Calculated properties

wurtzite (B4) ZnO with a bare (10-10) surface, surface O atom (bonded to Zn, and to W of the adsorbate; 2.0 Å above the adsorbate-free surface's top heavy atom) beside the adsorbed product of the step WF5* → WF4* + F* (earlier: WF6 dissociates at its bond to F), coverage 0.75 per nm² / r2SCAN+rVV10 (remark: the product may have lower forms) / d_O-Zn 1.99 Å / O(surface)-W(adsorbate) bond distance 1.76 Å